4H-SiC, silicon on the carbon site neighboring an oxygen interstitial, polytype 4H, defect charge +2, C position with 4-fold Si coordination at 1.88-1.90 Å by r²SCAN (remark: such values missed their lab check) → initial-state C 1s BE shift vs. pristine bulk (one atom at 3.4 Å from the defect center, lower-valued of 2 distinct environments there) 0.56 eV, initial-state C 1s core-level binding energy shift relative to the pristine crystal for an atom 3.4 Å from the defect center (higher value of 2 inequivalent site types at that distance) 1.04 eV
oxidative attack of aqueous peroxyacetic acid on the Ge–Si bond of the Ge(OSiH3)(SiH3)2-SiH3 cluster used to model SiGe below its native oxide, 3 extra explicit H2O, [etchant] = 1 M, multistep oxidation pathway by LC-ωPBE-D3(BJ)/SMD//B3LYP-D4 (remark: this method missed its lab check; ωB97M-V's barriers for Ge and SiGe are far above those from measured etch rates) → activation free energy at 25 °C (largest rise from the reactants or any earlier minimum) 100.8 kJ mol⁻¹, log10 of the Eyring rate constant per bond (s⁻¹) at 25 °C and 1 M etchant -4.9
alpha-quartz SiO2, sulfur-on-oxygen substitution neighboring a vacant oxygen site, net magnetization 1 μB (q = -1), 0 μB (q = -2), metastable geometry for q = -2 by DD-r2SCAN (remark: the same atoms are lower as another defect; such values missed their lab check) → energy released on relaxing charge state -1 from the equilibrium geometry of charge state -2 to its own 2.31 eV, Huang–Rhys factor for lattice relaxation after the charge-state change -2 → -1, evaluated in charge state -1 62, effective vibrational energy ħΩ of the charge -1 state along the -1/-2 configuration coordinate 33 meV, energy released on relaxing charge state -2 from the equilibrium geometry of charge state -1 to its own 1.55 eV, Huang–Rhys factor for lattice relaxation after the charge-state change -1 → -2, evaluated in charge state -2 33, effective vibrational energy ħΩ of the charge -2 state along the -1/-2 configuration coordinate 40 meV
SnF2Br⁺ + F + 2e⁻ channel in electron ionization of gaseous SnF3Br by CCSD(T)//ωB97X-D3(BJ) (remark: not checked against measurements) → thermochemical onset at 0 K 13.93 eV
gas-phase ion-pair formation e⁻ + Zn(SiMe3) → Zn⁺ + SiMe3⁻ + e⁻ by r2SCAN-D4//ωB97X-D3(BJ) (remark: not checked against measurements) → thermochemical onset at 0 K 9.40 eV
non-crystalline Al2O3 with 7.2 surface OH groups per square nanometer, Mo(CO)6 adsorbed on a full inhibitor layer of aniline (bound by aniline + OH* → C6H6N* + H2O; 4.5 per nm²), less one molecule per cell,, simulation cell cross-section 1.11 nm² by r2SCAN+rVV10 (remark: one patch of a glass that a learned potential made; the slab has a lower form) → smallest separation between an O atom of the molecule and an H atom of an inhibitor 2.48 Å, z(Mo, precursor) − z(top heavy atom, undisturbed layer) 2.5 Å, net Bader charge on the adsorbed molecule -0.03 e
pristine CoSi2(111) terminated by a complete Si–Co–Si triple layer, surface Co atom (bonded to 7 Si, and to Ge of the adsorbate; 0.5 Å below the adsorbate-free surface's top heavy atom) beside reacted GeH4 (split into GeH2 (on Co and Si) and 2 × H (on Si)), surface concentration Γ = 0.91 nm⁻² by PBEsol ΔSCF on r2SCAN+rVV10 geometries (remark: its lab check passed, but had no case like this; other products may be lower) → Co 2p3/2 BE shift from the substrate signal 0.08 eV
gaseous Zn(NH2)⁺, singlet, cation of: amidozinc by ωB97X-D3(BJ) → zero point energy (ZPE) 0.673 eV
bare Cu(111), N atom (bonded to 2 H and N, and to Cu of the surface) of intact adsorbed MeNHNH2, coverage 1.14 per nm² by r2SCAN ΔSCF on r2SCAN+rVV10 geometries (remark: not checked against measurements) → core-level N 1s binding-energy shift (relative to N bonded to 2 H and N in gaseous MeNHNH2, after adding the adsorbate-free surface's work function) 0.05 eV, initial-state part of the N 1s shift (relative to N bonded to 2 H and N in gaseous MeNHNH2, after adding the adsorbate-free surface's work function) 3.19 eV, final-state (screening) part of the N 1s shift (relative to N bonded to 2 H and N in gaseous MeNHNH2, after adding the adsorbate-free surface's work function) -3.14 eV
initially clean m-HfO2(001) with 11.4 HBr/nm² adsorbed (rearranged structure), 1.05 nm^2 surface supercell by HSE06//r2SCAN+rVV10 (remark: a rebuilt layer, which a real surface needn't reach) → vacuum-level shift ΔE_vac from the unmodified surface, with the slab-interior potential as reference 0.64 eV
otherwise H-saturated Si(110), reaction SiH2CH3* → SiH* + CH4(g) (elimination from an adsorbed fragment; the group's CH3 leaves with one of its own H atoms) at two bonded surface atoms (Si-SiH2CH3 and Si-H), periodic surface cell, 1.25 nm² by r2SCAN+rVV10 → ZPE correction to the activation barrier, measured from the start of the path -0.07 eV, zero-point correction to ΔE_rxn, to the separated products -0.03 eV
alpha-Zr (space group P63/mmc), crystal structure from r2SCAN by HSE06 → ρλ along the a axis at constant λ 16.6 ×10⁻¹⁶ Ω m², (ρ₀λ)_c, constant mean free path 13.2 ×10⁻¹⁶ Ω m², ρ·λ (constant-MFP model, with ρ taken as 3/Tr σ) 15.3 ×10⁻¹⁶ Ω m²
Al3Sc (space group Pm-3m), free-standing 1.3 nm thick (110) film, 9 atomic layers, both faces Al-terminated, 300 K, current along [001] by PBEsol on rescaled r2SCAN geometries (remark: not checked against measurements) → conductance per unit width in the ballistic limit (Fermi energy shifted by -0.2 eV) 10.3 G₀/nm, conductance per unit width in the ballistic limit (Fermi energy shifted by -0.1 eV) 11.3 G₀/nm, conductance per unit width in the ballistic limit (Fermi energy shifted by +0.1 eV) 9.83 G₀/nm, conductance per unit width in the ballistic limit (Fermi energy shifted by +0.2 eV) 8.91 G₀/nm
beta-Si3N4 (space group P63/m), interstitial Ti, charge +2, spin 1, about S6 symmetry, nucleus: Si with 4 N at 1.70 to 1.77 Å, 2.84 Å from the atom with the most spin, mean of 6 alike by HSE06 → spin density integrated over the atom's Voronoi cell 0.012 electrons, d contribution to the site's PAW-sphere spin magnetisation 0.003 electrons
the gas-phase dissociative ionization e⁻ + SnCl2(C2H4) → SnCl2⁺ + C2H4 + 2 e⁻ by CCSD(T)//ωB97X-D3(BJ) (remark: not checked against measurements) → thermochemical onset at 0 K 10.31 eV
gas-phase reaction YCp2F → YCp2 + F by a collision-limit estimate on ωB97M(2)//PBE0-D3(BJ) (remark: not checked against measurements) → log10(k∞,max/s⁻¹) at 200 °C -55.6, log10(k∞,max/s⁻¹) at 300 °C -43.0, log10(k∞,max/s⁻¹) at 400 °C -34.1